compound  space group  functional  result
orthorhombic Cu1 La1 Zn2  Cmcm  DFT-r2SCAN  La 5d orbital occupancy per atom 2.9; occupied La 5d band center relative to the Fermi level -2.40 eV; La 4f orbital occupancy per atom 0.2; occupied La 4f band center relative to the Fermi level -1.55 eV; Cu 3d orbital occupancy per atom 9.7; occupied Cu 3d band center relative to the Fermi level -3.41 eV
cubic Cr1 Mn1 Pt1 Zn1  F-43m  DFT-r2SCAN  Zn 3d orbital occupancy per atom 10; occupied Zn 3d band center relative to the Fermi level -7.60 eV
NHS2O4F2  P21  r2SCAN+rVV10  O 2p orbital occupancy per atom 4.7; oxygen 2p band centre (filled states only, valence band top at zero) -2.19 eV; F 2p orbital occupancy per atom 5.4; fluorine 2p band centre (filled states only, valence band top at zero) -4.57 eV
Y3Ga8Al3  Immm  DFT-r2SCAN  Y 4d orbital occupancy per atom 2.2; occupied Y 4d band center relative to the Fermi level -2.76 eV; Ga 4s orbital occupancy per atom 1.0; occupied Ga 4s band center relative to the Fermi level -7.22 eV; Ga 4p orbital occupancy per atom 2.2; occupied Ga 4p band center relative to the Fermi level -4.02 eV
hexagonal C2 Ge1 P1 V4  P-6m2  DFT-r2SCAN  C 2p orbital occupancy per atom 3.3; occupied C 2p band center relative to the Fermi level -4.68 eV; P 3p orbital occupancy per atom 3.6; occupied P 3p band center relative to the Fermi level -4.56 eV
monoclinic Rh2 Sr3 Zn4  C2/m  DFT-r2SCAN  Rh 4d orbital occupancy per atom 9.0; occupied Rh 4d band center relative to the Fermi level -1.80 eV; Zn 3d orbital occupancy per atom 10; occupied Zn 3d band center relative to the Fermi level -7.42 eV
Sn5Te6  C2/m  r2SCAN+rVV10  Sn 5s orbital occupancy per atom 1.8; occupied Sn 5s band center relative to the Fermi level -6.37 eV; Sn 5p orbital occupancy per atom 2.1; Te 5s orbital occupancy per atom 1.8; occupied Te 5s band center relative to the Fermi level -11.22 eV; Te 5p orbital occupancy per atom 4.3
NiAs-type iron monoantimonide  -  DFT-r2SCAN  Fe 3d orbital occupancy per atom 6.8; occupied Fe 3d band center relative to the Fermi level -2.68 eV; Sb 5s orbital occupancy per atom 1.7; occupied Sb 5s band center relative to the Fermi level -9.93 eV; Sb 5p orbital occupancy per atom 3.6; occupied Sb 5p band center relative to the Fermi level -3.74 eV
tetragonal Cs1 F8 K2 U1  I4/mmm  r2SCAN+U  Cs 5p orbital occupancy per atom 5.9; cesium 5p band centre (filled states only, valence band top at zero) -6.27 eV; K 3p orbital occupancy per atom 6.0; potassium 3p band centre (filled states only, valence band top at zero) -11.35 eV; U 6d orbital occupancy per atom 1.3; uranium 6d band centre (filled states only, valence band top at zero) -4.54 eV
Ir4CuAl5  P4/mmm  DFT-r2SCAN  Ir 5d orbital occupancy per atom 8.2; occupied Ir 5d band center relative to the Fermi level -4.09 eV; Cu 3d orbital occupancy per atom 9.7; occupied Cu 3d band center relative to the Fermi level -4.30 eV; Al 3p orbital occupancy per atom 2.2; occupied Al 3p band center relative to the Fermi level -5.46 eV
rhombohedral Ba1 Cr2 Ni1 O8  R-3  r2SCAN+U  O 2p orbital occupancy per atom 4.8; oxygen 2p band centre (filled states only, valence band top at zero) -2.48 eV
tetragonal C10H6Cl6N2Zn  P-4b2  r2SCAN+rVV10  Zn 3d orbital occupancy per atom 10; zinc 3d band centre (filled states only, valence band top at zero) -4.51 eV; C 2p orbital occupancy per atom 2.7; carbon 2p band centre (filled states only, valence band top at zero) -5.03 eV; N 2p orbital occupancy per atom 3.5; nitrogen 2p band centre (filled states only, valence band top at zero) -4.17 eV
triclinic C20H40CuN6O6  P-1  r2SCAN+rVV10  N 2p orbital occupancy per atom 3.1; nitrogen 2p band centre (filled states only, valence band top at zero) -6.69 eV; H 1s orbital occupancy per atom 0.7; hydrogen 1s band centre (filled states only, valence band top at zero) -5.90 eV; Cu 3d orbital occupancy per atom 9.4; copper 3d band centre (filled states only, valence band top at zero) -2.33 eV
monoclinic Br2 Cl1 P1 Zn3  Pm  r2SCAN+rVV10  Zn 3d orbital occupancy per atom 10; zinc 3d band centre (filled states only, valence band top at zero) -6.67 eV; P 3p orbital occupancy per atom 4.7; phosphorus 3p band centre (filled states only, valence band top at zero) -2.01 eV; Br 4p orbital occupancy per atom 5.6; bromine 4p band centre (filled states only, valence band top at zero) -3.45 eV
Ba2YOsO6  Fm-3m  DFT-r2SCAN  Ba 5p orbital occupancy per atom 5.9; barium 5p band centre (filled states only, valence band top at zero) -12.27 eV; Y 4d orbital occupancy per atom 1.3; yttrium 4d band centre (filled states only, valence band top at zero) -3.93 eV; Os 5d orbital occupancy per atom 5.2; osmium 5d band centre (filled states only, valence band top at zero) -4.54 eV
SrBi4Fe5O15  P1  r2SCAN+U  Bi 6s orbital occupancy per atom 1.7; bismuth 6s band centre (filled states only, valence band top at zero) -8.36 eV; Bi 6p orbital occupancy per atom 1.4; bismuth 6p band centre (filled states only, valence band top at zero) -3.40 eV; Fe 3d orbital occupancy per atom 5.7; iron 3d band centre (filled states only, valence band top at zero) -5.29 eV
Na2HgIn2I6  P-1  r2SCAN+rVV10  Hg 5d orbital occupancy per atom 9.9; mercury 5d band centre (filled states only, valence band top at zero) -6.23 eV; In 5s orbital occupancy per atom 1.4; indium 5s band centre (filled states only, valence band top at zero) -4.55 eV; In 5p orbital occupancy per atom 1.7; I 5p orbital occupancy per atom 5.4
Nb6VRh  Pm-3  DFT-r2SCAN  Nb 4d orbital occupancy per atom 4.2; occupied Nb 4d band center relative to the Fermi level -2.00 eV; V 3d orbital occupancy per atom 3.7; occupied V 3d band center relative to the Fermi level -1.37 eV; Rh 4d orbital occupancy per atom 8.1; occupied Rh 4d band center relative to the Fermi level -3.14 eV
orthorhombic Al1 F5 Sn1  Immm  DFT-r2SCAN  Al 3p orbital occupancy per atom 0.5; aluminum 3p band centre (filled states only, valence band top at zero) -5.31 eV; Sn 5s orbital occupancy per atom 1.9; tin 5s band centre (filled states only, valence band top at zero) -3.01 eV; Sn 5p orbital occupancy per atom 0.6; tin 5p band centre (filled states only, valence band top at zero) -5.03 eV
triclinic Al2 Mn3 Si3  P-1  DFT-r2SCAN  Mn 3d orbital occupancy per atom 6.1; occupied Mn 3d band center relative to the Fermi level -2.31 eV; Al 3p orbital occupancy per atom 2.1; occupied Al 3p band center relative to the Fermi level -4.78 eV; Si 3p orbital occupancy per atom 2.8; occupied Si 3p band center relative to the Fermi level -4.58 eV
orthorhombic Ag1 As1 S3  Pnma  r2SCAN+rVV10  Ag 4d orbital occupancy per atom 9.8; silver 4d band centre (filled states only, valence band top at zero) -3.49 eV; As 4s orbital occupancy per atom 1.7; arsenic 4s band centre (filled states only, valence band top at zero) -11.13 eV; As 4p orbital occupancy per atom 2.8; S 3p orbital occupancy per atom 4.4
orthorhombic Cl2 O8 Pr2 Ti3  Pbcn  DFT-r2SCAN  Pr 5d orbital occupancy per atom 1.2; praseodymium 5d band centre (filled states only, valence band top at zero) -2.37 eV; Ti 3d orbital occupancy per atom 2.0; titanium 3d band centre (filled states only, valence band top at zero) -2.81 eV; O 2p orbital occupancy per atom 4.9; oxygen 2p band centre (filled states only, valence band top at zero) -1.98 eV
Y2Ir3CuP4  P-4m2  DFT-r2SCAN  P 3p orbital occupancy per atom 3.6; occupied P 3p band center relative to the Fermi level -5.18 eV
orthorhombic Bi4 La3 Y1  Cmmm  r2SCAN+rVV10  La 5d orbital occupancy per atom 2.0; La 4f orbital occupancy per atom 0.2; occupied La 4f band center relative to the Fermi level -1.23 eV; Y 4d orbital occupancy per atom 1.8; Bi 6s orbital occupancy per atom 1.6; occupied Bi 6s band center relative to the Fermi level -10.35 eV